{"formula": "triclinic Cs2Hg3Ge2S8", "sg": "#2", "xc": "r²SCAN and r²SCAN+rVV10", "ion-clamped dielectric constant": 4.95, "ionic contribution to the dielectric constant": 6.08, "refractive index": 2.23, "birefringence δ": 0.196, "sub-bandgap reflectance": 0.144, "electronic part of the polarisability (α_el) [Å³ per formula unit]": 56.5}